trigonal MnPt2Ni9 (P-3m1, no. 164) by MACE-MPA-0 (machine-learned potential) → E_f -0.08 eV atom⁻¹
orthorhombic ordered Ba0.75Sr0.25 (Cmcm, no. 63) by HSE06 → density of states within about 0.4 eV of the Fermi energy 1.240 states/eV per atom
FePt5Zn4 (P4/mmm), (110) surface, 7.9 Å film by r²SCAN+rVV10 → density of states within about 0.2 eV of the Fermi energy 0.415 states/eV per atom, spin polarization near the Fermi level -27.64 %, largest local spin magnetic moment μ_spin 3.429 μB
BaLaAu2Zn2 (P-3m1) by AM05 (remark: doubtful: it includes the strain energy of another functional's geometry) → E_f -0.50 eV atom⁻¹
Sn2TiTe3Se3 (P1) by MACE-MPA-0 (machine-learned potential) (remark: doubtful: it includes the strain energy of another functional's geometry) → energy of mixing ΔE_mix (reference states: Sn2TiSe6 and Sn2TiTe6, both in space group P-31m) 4.821 meV/atom
Ra2SH2 (I4/mmm) by vdW-DF2 → bulk modulus B0 33 GPa
α-cadmium diphosphide, Sc replacing Cd (Sc_Cd), 1 in 16 by PET-OMat-S+D3(BJ) (machine-learned potential) → energy of substitution -0.98 eV
triclinic Cu3Nb2O8 (P-1, no. 2) by vdW-DF2 (remark: not the ground state) → net magnetization 0.14 μ_B/atom
orthorhombic Sc3As2 (Pnma, no. 62), neutral As vacancy defect (Vac_As) (7-fold site), 40-atom cell, As-rich by PBEsol → formation enthalpy 4.13 eV
trigonal BaMg2P2O8(10-11) (P-3, no. 147), 12.0 Å film by PBEsol → surface energy per unit area 0.44 J/m2
Cu3GaAl2Se6 (C2), Sn substituting for Al (site 1 of 3), 1 in 8 by PBEsol+D3(BJ) (remark: doubtful) → M_tot per cell 0.331 μB, largest local spin magnetic moment μ_spin 0.042 μB
sigma-dinickel diphosphate, neutral Ni vacancy defect (Vac_Ni), 44-atom cell by BEEF-vdW (remark: not the ground state) → M_tot per cell 14.05 μB, largest local spin magnetic moment μ_spin 1.734 μB